DFT results

Formula, Space group, System, Theory, Remark, Formation energy E_f [eV], experiment
Pt2GeSi, Pm, "neutral Si interstitial, 32-atom cell, from the pure elements", PBEsol, -, 3.56, -
zinc blende Sn0.5Ge0.5, -, "Sn_{Ge}^{0} center, 32-atom simulation cell, Sn-rich chemical potentials", PET-MAD-S 1.6 (machine-learned potential), -, 0.15, -
monoclinic ordered In0.8Al0.2As0.4Sb0.6, Cm, "v_{In}^{0} center (site 3 of 4), 30 atoms per supercell, pure elements as reference", PBEsol, -, 1.84, -
GaAl2N3, Cm, "neutral Al vacancy (site 4 of 4), 36-atom cell, from the pure elements", SevenNet-l3i5+D3(BJ) (machine-learned potential), -, 9.82, -
trigonal ordered GaSe0.875S0.125, P3m1, "v_{Se}^{0} center (site 7 of 7), 48 atoms per supercell, pure elements as reference", PBE+D3(BJ), -, 2.77, -
tetragonal Ge2SiC, P-4m2, "Ge_{Si}^{0} center, 32 atoms per supercell, pure elements as reference", PBE, doubtful: it includes the strain energy of another functional's geometry, 0.21, -
H2CdO2, -, "v_{O}^{0} center in a sheet, 35 atoms per supercell, pure elements as reference", r2SCAN, -, 3.35, -
CuRh2S4, I41/amd, "neutral S vacancy, 28-atom cell, from the pure elements", PET-OMAD-S (machine-learned potential), -, 1.93, -
trigonal ordered Rb0.5Li0.5CuTe, P-3m1, "v_{Cu}^{0} center, 24 atoms per supercell, pure elements as reference", PBE, -, -0.20, -
Li6O2ClBr, P4/mmm, "neutral Br vacancy, 40-atom cell, from the pure elements", r2SCAN, -, 4.30, -
Si3C2Ge, Pmm2, "neutral Si-on-Ge antisite, 24-atom cell, from the pure elements", PBEsol, doubtful: it includes the strain energy of another functional's geometry, -0.12, -
face-centered cubic palladium, -, "v_{Pd}^{0} center, 27 atoms per supercell, pure elements as reference", GFN1-xTB (tight binding), -, 0.87, "Pd (fcc, Fm-3m): vacancy formation energy 1.85 eV"
Si, P-3m1, "neutral Si interstitial, 36-atom cell, from the pure elements", PBE, -, 3.12, -
trigonal ordered NbWS3.5Se0.5, P3m1, "W_{Nb}^{0} center (next to 6 S), 36 atoms per supercell, pure elements as reference", LDA, doubtful: it includes the strain energy of another functional's geometry, 0.70, -
tetragonal Ge2SiN4, I-42d, "Li_{i}^{0} center, 28 atoms per supercell, pure elements as reference", LAK, doubtful: it includes the strain energy of another functional's geometry, 3.74, -
Ru, Fm-3m, "neutral Ru vacancy, 27-atom cell, from the pure elements", GFN1-xTB (tight binding), -, 0.67, -
rhombohedral SnPbSSe, R3m, "Pb_{S}^{0} center, 28 atoms per supercell, pure elements as reference", optB88-vdW, doubtful: it includes the strain energy of another functional's geometry, 3.14, -
rhombohedral ordered MgZr0.5Ti0.5S3, R3, "Mg_{Zr}^{0} center, 40 atoms per supercell, pure elements as reference", PBEsol, doubtful: it includes the strain energy of another functional's geometry, 3.86, -
monoclinic Sb2SSeI2, P21/m, "v_{Se}^{0} center, 24 atoms per supercell, pure elements as reference", PBE+D3(BJ), -, 1.45, -
tetragonal ordered In0.2Ga0.8N, I-4, "v_{N}^{0} center (next to 3 Ga and 1 In), 30 atoms per supercell, pure elements as reference", SCAN, doubtful: it includes the strain energy of another functional's geometry, 3.43, -
Bi2InSbTe6, -, "Sb_{Bi}^{0} center (site 1 of 2) in a sheet, 20 atoms per supercell, pure elements as reference", PET-OMat-S (machine-learned potential), -, 0.21, -
purple plague (AuAl2), -, "v_{Al}^{0} center, 24-atom simulation cell, Au-rich chemical potentials", r2SCAN, -, 1.10, -
orthorhombic ordered Si0.5Ge0.25Sn0.25, Pmm2, "Sn_{i}^{0} center, 32 atoms per supercell, pure elements as reference", PBEsol, -, 3.07, -
tetragonal ordered Ga0.5Al0.5P, I-42d, "P_{Ga}^{0} center, 32 atoms per supercell, pure elements as reference", SevenNet-0 (machine-learned potential), -, 1.39, -
InGa2P3, P3m1, "neutral O interstitial, 24-atom cell, from the pure elements", PBEsol, -, -1.58, -
trigonal ordered In0.25Ga0.75N, P3m1, "v_{N}^{0} center (site 2 of 4), 32 atoms per supercell, pure elements as reference", SevenNet-0 (machine-learned potential), -, 3.79, -
tetragonal Pb3STe2, I4/mmm, "v_{Pb}^{0} center (next to 4 S and 2 Te), 30 atoms per supercell, pure elements as reference", r2SCAN, doubtful: it includes the strain energy of another functional's geometry, 1.52, -
tetragonal ordered GaAs0.5P0.5, P-4m2, "P_{As}^{0} center, 32 atoms per supercell, pure elements as reference", PBE, -, -0.17, -
rhombohedral Li2AuAgCd4, R3m, "v_{Cd}^{0} center (next to 1 Ag, 1 Au and 6 Li), 32 atoms per supercell, pure elements as reference", MACE-MPA-0 (machine-learned potential), -, 0.69, -
Mg2CdZnO4, P4/mmm, "neutral Cd-on-Zn antisite, 32-atom cell, from the pure elements", PBEsol, -, 0.58, -
rhombohedral ordered SnS0.5Se0.5, R-3m, "v_{S}^{0} center, 32 atoms per supercell, pure elements as reference", PET-OMat-S (machine-learned potential), -, 1.72, -
rhombohedral HfNbCN, R3m, "v_{Nb}^{0} center, 28 atoms per supercell, pure elements as reference", PET-MAD-S 1.6 (machine-learned potential), -, 3.26, -